DFT results

DFT-PBEsol predicts that Sc2GaAlN4 [P4/mmm] (at 1.5 GPa) has a lowest Γ-point phonon frequency excluding acoustic modes (imaginary reported as negative) of 120.6 cm⁻¹.